Al6 Nb1 Ta1 (Cmmm), -1.5% (010) biaxial strain by DFT (PBEsol) -> calculated bandgap energy 0.00 eV
N2 Sn1 Ti1 (R-3m), pressure: 7.5 GPa by AM05 -> calculated bandgap energy 0.00 eV
ScN (scandium mononitride) (P6₃/mmc), NiAs-type input structure by PBE0 -> calculated bandgap energy 1.82 eV [observed: ScN (Fm-3m): band gap 0.9 eV]
O8 V1 W1 Zr2 (Cmmm) by LAK -> calculated bandgap energy 0.00 eV
Cd5 Hg3 Te8 (Pm), Pm-type order, 54% pairs of dissimilar atoms by vdW-DF-cx -> calculated bandgap energy 0.16 eV
Hf2 O6 Pb1 Sr1 (P4/mmm) by PBE0@PBE -> calculated bandgap energy 5.33 eV
Al1 O6 Pb2 Ta1 (Pmm2), cell parameters taken from ScPb₂TaO₆ by HSEsol -> calculated bandgap energy 3.62 eV
O1 Os1 Sn1 (Pmn2₁) by DFT (r2SCAN) -> calculated bandgap energy 0.57 eV
c-zirconium dioxide by hybrid DFT (HSE06) -> calculated bandgap energy 5.00 eV [observed: band gap 5.8 eV (cubic fluorite, indirect)]
P1 Sn2 (I4₁/amd), +1.5% (001) biaxial strain by RPBE -> calculated bandgap energy 0.00 eV
In1 N3 Sc2 (P-3m1) by DFT-LDA -> calculated bandgap energy 0.32 eV
As2 Ge1 S2 Te2 (Cm), pressure: 4 GPa by MS2 -> calculated bandgap energy 0.00 eV
As1 In2 P1 (P-4m2), [110]–[001] shear strain: +2.4% by hybrid DFT (HSE06) -> calculated bandgap energy 0.87 eV
O6 Sn1 Sr2 Ti1 (Fm-3m) by vdW-DF-C09 -> calculated bandgap energy 3.08 eV
In2 P1 Sb1 (P-4m2) by B3LYP -> calculated bandgap energy 0.73 eV
SnGe (P3m1), -1.2% biaxial strain in the (0001) plane by DFT (PBEsol) -> calculated bandgap energy 0.00 eV